Calculated properties

Calculations on Sn$_2$Ge$_2$SeTe$_3$ (#8) (uniaxial strain ε = +0.8% along [001]) with GGA-PBE yield a conduction-band effective mass of 0.18 m_e.
With GGA-PBEsol, we obtain for Mg$_4$PbSiO$_8$ (#216) ((111)-plane biaxial strain: +2%) a conduction-band effective mass of 0.23 m_e.
Calculations on MgGe$_2$TeO$_6$ (#225) with LAK yield a conduction-band effective mass of 0.36 m_e.
Calculations on a 2D form of BiSb$_5$Te$_9$ (uniaxial strain of +0.5% parallel to the shortest primitive vector) with GGA-PBE yield a conduction-band effective mass of 0.10 m_e.
Calculations on SrSc$_2$B$_2$O$_7$ (#155) with GGA-PBE yield a conduction-band effective mass of 0.63 m_e.
Calculations on zirconia (#137) ((110) biaxial strain, ε$_∥$ = -3.6%, ε$_⊥$ = 0) with GGA-PBE yield a conduction-band effective mass of 0.75 m_e.
With rVV10, we obtain for Na$_2$AgSbBr$_6$ (#225) a conduction-band effective mass of 0.26 m_e.
Calculations on TiRuTe (#216) ((111)-plane biaxial strain: +1.5%) with r2SCAN meta-GGA yield a conduction-band effective mass of 0.66 m_e.
Calculations on zirconium titanate (#119) ((001)-plane biaxial strain: +1%) with r2SCAN meta-GGA yield a conduction-band effective mass of 0.80 m_e.
With LAK, we obtain for 6H-silicon carbide a conduction-band effective mass of 0.59 m_e. In experiments on SiC (P63mc), the electron mass is 0.61 m_e (6H).
With rev-vdW-DF2, we obtain for MoWSe$_2$Te$_2$ (#187) a conduction-band effective mass of 0.70 m_e.
With GGA-PBE, we obtain for Zr2TiSiO8 (Cmmm) (remark: doubtful) a conduction-band effective mass of 1.57 m_e.
Calculations on InGa$_2$Al$_3$N$_6$ (#8) ((010) biaxial strain, ε$_∥$ = +2.4%, ε$_⊥$ = 0) with PBE+D3 yield a conduction-band effective mass of 0.20 m_e.
Calculations on La$_2$Y$_2$Sc$_2$O$_9$ (#156) with GGA-PBE yield a conduction-band effective mass of 1.62 m_e.
With DFT-LDA, we obtain for hexagonal boron nitride ((0001)-plane biaxial strain: +1.5%) a conduction-band effective mass of 0.50 m_e.
Calculations on GeHf3O8 (P2/m) with optB88-vdW yield a conduction-band effective mass of 0.56 m_e.